YbMoO4Cl (P-1)
functional: r²SCAN
electrons per atom (filled shells, Yb 5d): 1.1
band centre from the valence band top (filled shells, Yb 5d): -3.01 eV
electrons per atom (filled shells, Yb 4f): 13.1
band centre from the valence band top (filled shells, Yb 4f): -1.55 eV
electrons per atom (filled shells, Mo 4d): 3.4
band centre from the valence band top (filled shells, Mo 4d): -4.39 eV

C2H14Mn2N2O10P2 (P1, #1)
functional: r2SCAN+U+rVV10
electrons per atom (filled shells, C 2p): 2.8
band centre from the valence band top (filled shells, C 2p): -6.54 eV
electrons per atom (filled shells, P 3p): 1.1
band centre from the valence band top (filled shells, P 3p): -6.03 eV
electrons per atom (filled shells, O 2p): 5.1
band centre from the valence band top (filled shells, O 2p): -4.14 eV

RbK2Tl2Cl5 (Immm, #71)
functional: r2SCAN+rVV10
electrons per atom (filled shells, Tl 6p): 0.8
electrons per atom (filled shells, Cl 3p): 5.7
band centre from the valence band top (filled shells, Cl 3p): -1.90 eV

YInTe2 (R-3m, #166)
functional: r2SCAN+rVV10
electrons per atom (filled shells, Y 4d): 1.9
electrons per atom (filled shells, In 5s): 1.9
band centre from the Fermi level (filled shells, In 5s): -4.41 eV
electrons per atom (filled shells, In 5p): 1.1
electrons per atom (filled shells, Te 5s): 1.7
band centre from the Fermi level (filled shells, Te 5s): -12.00 eV

HfNb2Ru5B2 (Cmmm, #65)
functional: r²SCAN
electrons per atom (filled shells, B 2p): 2.4
band centre from the Fermi level (filled shells, B 2p): -4.46 eV

C7H7Br2N (P2_1/c, #14)
functional: r2SCAN+rVV10
electrons per atom (filled shells, Br 4p): 5.1
band centre from the valence band top (filled shells, Br 4p): -1.46 eV

AgHg(CO3)2 (C2/c)
functional: r²SCAN
electrons per atom (filled shells, O 2p): 4.8
band centre from the valence band top (filled shells, O 2p): -3.92 eV

Zn2MnCl6 (C2/c, #15)
functional: r2SCAN+U+rVV10
electrons per atom (filled shells, Zn 3d): 10
band centre from the valence band top (filled shells, Zn 3d): -5.54 eV
electrons per atom (filled shells, Mn 3d): 5.2
band centre from the valence band top (filled shells, Mn 3d): -2.67 eV
electrons per atom (filled shells, Cl 3p): 5.6
band centre from the valence band top (filled shells, Cl 3p): -2.19 eV

Sr7CaIr2O12 (R32)
functional: r²SCAN
electrons per atom (filled shells, Ir 5d): 6.8
band centre from the valence band top (filled shells, Ir 5d): -3.57 eV
electrons per atom (filled shells, O 2p): 5.2
band centre from the valence band top (filled shells, O 2p): -3.34 eV

AuGeP (C2)
functional: r²SCAN
electrons per atom (filled shells, Au 5d): 9.5
band centre from the valence band top (filled shells, Au 5d): -4.99 eV
electrons per atom (filled shells, Ge 4s): 1.5
band centre from the valence band top (filled shells, Ge 4s): -8.62 eV
electrons per atom (filled shells, Ge 4p): 2.8
band centre from the valence band top (filled shells, Ge 4p): -3.40 eV

C10H16N4O7Zn (P-1, #2)
functional: r2SCAN+rVV10
electrons per atom (filled shells, N 2p): 4.3
band centre from the valence band top (filled shells, N 2p): -5.42 eV
electrons per atom (filled shells, H 1s): 0.5
band centre from the valence band top (filled shells, H 1s): -6.35 eV
electrons per atom (filled shells, Zn 3d): 10
band centre from the valence band top (filled shells, Zn 3d): -4.12 eV

Ba2Pd5Sn3 (Ibam, #72)
functional: r²SCAN
electrons per atom (filled shells, Sn 5p): 2.9
band centre from the Fermi level (filled shells, Sn 5p): -2.79 eV

K2GaNpCl6 (R3)
functional: r2SCAN+U
electrons per atom (filled shells, Np 5f): 4.2
band centre from the valence band top (filled shells, Np 5f): -0.36 eV
electrons per atom (filled shells, Cl 3p): 5.5
band centre from the valence band top (filled shells, Cl 3p): -3.19 eV

TiNb2Ir (P4_2/mmc, #131)
functional: r²SCAN
electrons per atom (filled shells, Ti 3d): 2.8
band centre from the Fermi level (filled shells, Ti 3d): -1.62 eV
electrons per atom (filled shells, Nb 4d): 4.3
band centre from the Fermi level (filled shells, Nb 4d): -2.29 eV
electrons per atom (filled shells, Ir 5d): 7.8
band centre from the Fermi level (filled shells, Ir 5d): -3.38 eV

BaLaIn2Sn2 (P-3m1, #164)
functional: r²SCAN
electrons per atom (filled shells, In 5s): 1.3
band centre from the Fermi level (filled shells, In 5s): -5.26 eV
electrons per atom (filled shells, In 5p): 2.3
band centre from the Fermi level (filled shells, In 5p): -2.30 eV
electrons per atom (filled shells, Sn 5s): 1.3
band centre from the Fermi level (filled shells, Sn 5s): -7.46 eV

Zr2V3Ge4 (Pnma, #62)
functional: r²SCAN
electrons per atom (filled shells, Zr 4d): 3.2
band centre from the Fermi level (filled shells, Zr 4d): -2.66 eV
electrons per atom (filled shells, V 3d): 4.0
band centre from the Fermi level (filled shells, V 3d): -1.92 eV
electrons per atom (filled shells, Ge 4s): 1.3
band centre from the Fermi level (filled shells, Ge 4s): -9.63 eV